Computed values

1. Ag on Ta's site in amorphous TaB2, mean over sites: RPBE on r²SCAN geometries (remark: not checked against measurements; a learned potential made the glass; only 2 sites gave a value; sites were chosen for an easy hop of the host's atom) vacancy binding energy, E_b, with a neighbouring Ta vacancy (positive if attractive) 0.25 eV